DFT results

crystal  space group  system  method  result
1T-FeCl₂  P3̄m1  2D slab, 1 monolayer  rev-vdW-DF2  nearest-neighbor distance averaged over all atoms 2.450 Å; thickness d from the bottommost to the topmost atom 2.825 Å; unit-cell edge length a 3.467 Å
Ag2NiSn  P4/nmm  (100) surface, 8.4 Å film  r2SCAN  nearest-neighbor distance averaged over all atoms 2.645 Å; slab thickness between the outermost nuclei 6.841 Å; minimum interatomic distance 2.514 Å
rock-salt SiC  Fm-3m  (001) surface, 8.1 Å film  PBE  nearest-neighbor distance averaged over all atoms 2.022 Å; slab thickness between the outermost nuclei 6.189 Å; minimum interatomic distance 2.017 Å
rutile VO₂  -  (100) surface, 11.5 Å slab  PBE  nearest-neighbor distance averaged over all atoms 1.862 Å; slab thickness between the outermost nuclei 11.16 Å; minimum interatomic distance 1.753 Å
B1 NbC  -  (110) surface, 11.0 Å slab  PBEsol  nearest-neighbor distance averaged over all atoms 2.170 Å; slab thickness between the outermost nuclei 9.438 Å; minimum interatomic distance 2.080 Å
Si2Se3S  -  sheet  PBE  nearest-neighbor distance averaged over all atoms 2.227 Å; thickness d from the bottommost to the topmost atom 3.240 Å; unit-cell edge length a 6.120 Å; lattice constant b 8.528 Å; average distance from S to its 2 nearest neighbors 2.159 Å; average distance from Se to its 2 nearest neighbors 2.302 Å
ordered RuP₀.₅As₀.₅  Pmc2₁  (010) surface, 6.5 Å slab  PBE  nearest-neighbor distance averaged over all atoms 2.259 Å; slab thickness between the outermost nuclei 5.220 Å; minimum interatomic distance 2.182 Å
YScInN3  -  (010) film, about 7 Å thick (on the ordered crystal's own axes), with Ga for the outermost Y  PBE  nearest-neighbor distance averaged over all atoms 2.215 Å; thickness d from the bottommost to the topmost atom 4.665 Å; nearest-neighbour distance from a substitution site to the rest of the slab 2.106 Å